Simulation summary

a-SiO2 with a Si-CH3 coverage of 4.1 nm⁻², bis(ethylbenzene)molybdenum adsorbed, 1.45 nm² supercell by ωB97M-V//r²SCAN+rVV10 (remark: not checked against measurements; one patch of a glass that a learned potential made; the slab may have a lower form) → molecular ΔE_ads (negative for binding) -0.85 eV
bare TiN(100) surface, tricarbonyl(trimethylenemethane)ruthenium adsorbed on a full inhibitor layer of benzaldehyde (bound by benzaldehyde → benzaldehyde*; 2.2 per nm²), less one molecule per cell,, 1.78 nm² supercell by optB88-vdW//r²SCAN+rVV10 (remark: not checked against measurements) → molecular ΔE_ads (negative for binding) -1.05 eV
amorphous Si3N4 with 4.3 NH2 and 4.3 NH per nm², (cyclopentadienyl)tris(dimethylamido)hafnium adsorbed on a full inhibitor layer of octylphosphonic acid (bound by OctPO3H2 + NH2* → PC8H18O3* + NH3; 4.3 per nm²), less one molecule per cell,, 1.16 nm² cell by HSE06-D3(BJ)//r²SCAN+rVV10 (remark: not checked against measurements; one patch of a glass that a learned potential made; the reference layer relaxed to a lower form; the slab has a lower form) → molecular ΔE_ads (negative for binding) -0.69 eV
amorphous Al2O3 with 7.2 OH per 100 Å² of surface, Mo(CO)6 adsorbed on a full inhibitor layer of octylphosphonic acid (bound by OctPO3H2 → OctPO3H2*; 4.5 per nm²), less one molecule per cell,, 1.11 nm² supercell by ωB97M-V//r²SCAN+rVV10 (remark: not checked against measurements; one patch of a glass that a learned potential made; the reference layer relaxed to a lower form; the slab has a lower form) → molecular ΔE_ads (negative for binding) -0.69 eV
bare Mo(110), MoO2Cl2 adsorbed on a full inhibitor layer of phenylphosphonic acid (bound by PhPO3H2 → PC6H6O3* + ½ H2; 2.0 per nm²), 1.54 nm² cell by rev-vdW-DF2//r²SCAN+rVV10 (remark: not checked against measurements) → molecular ΔE_ads (negative for binding) -2.06 eV
bare Cu(111) surface, dimethylbis(methylcyclopentadienyl)hafnium adsorbed on a full inhibitor layer of butanethiol (bound by BuSH → C4H9S* + ½ H2; 6.1 per nm²), 1.48 nm² supercell by optB88-vdW//r²SCAN+rVV10 (remark: not checked against measurements) → molecular ΔE_ads (negative for binding) -0.68 eV
amorphous HfO2 with 6.7 OH per 100 Å² of surface, HfCl4 adsorbed on a full inhibitor layer of phenylphosphonic acid (bound by PhPO3H2 + OH* → PC6H5O3* + H* + H2O; 3.3 per nm²), less one molecule per cell,, 1.19 nm² supercell by r²SCAN+rVV10 (remark: not checked against measurements; includes a rearrangement of the surface; one patch of a glass that a learned potential made) → molecular ΔE_ads (negative for binding) -1.55 eV
Cu native-oxide surrogate, Cu2O(100) with 5.6 bridging OH per square nanometer, HfCl4 adsorbed on a full inhibitor layer of acetylacetone (enol) (bound by Hacac + OH* → C5H7O2* + H2O; 2.8 per nm²), less one molecule per cell,, 1.43 nm² supercell by HSE06-D3(BJ)//r²SCAN+rVV10 (remark: not checked against measurements) → molecular ΔE_ads (negative for binding) -2.16 eV
θ-TaN(0001) with a complete NH layer occupying the sites of the next N layer, MoO2Cl2 adsorbed, 0.89 nm² supercell by rev-vdW-DF2//r²SCAN+rVV10 (remark: not checked against measurements; crowded by its periodic images; its electronic state is in doubt; the adsorbed molecule is an ion) → molecular ΔE_ads (negative for binding) -0.67 eV
bare W(110) surface, bis(acetylacetonato)dioxomolybdenum adsorbed on a full inhibitor layer of (dimethylamino)trimethylsilane (bound by SiMe3(NMe2) → SiC5H14N* + ½ H2; 2.0 per nm²), less one molecule per cell,, 1.48 nm² supercell by rev-vdW-DF2//r²SCAN+rVV10 (remark: not checked against measurements) → molecular ΔE_ads (negative for binding) -4.56 eV
hydroxylated monoclinic ZrO2(-111), with 4.5 bridging OH per nm², carrying the product of O-H* + Ru(EtCp)(dmpd) → O-Ru(EtCp)* + Hdmpd, H2 adsorbed, 1.33 nm² supercell by r²SCAN+rVV10 (remark: not checked against measurements; includes a rearrangement of the surface) → molecular ΔE_ads (negative for binding) -0.06 eV
bare Pt(111) surface, MoO2Cl2 adsorbed on a full inhibitor layer of butanal (bound by butanal → C4H7O* + ½ H2; 5.4 per nm²), less one molecule per cell,, 1.67 nm² supercell by r²SCAN+rVV10 (remark: not checked against measurements; it binds more strongly between the inhibitors; the reference layer relaxed to a lower form) → molecular ΔE_ads (negative for binding) -0.70 eV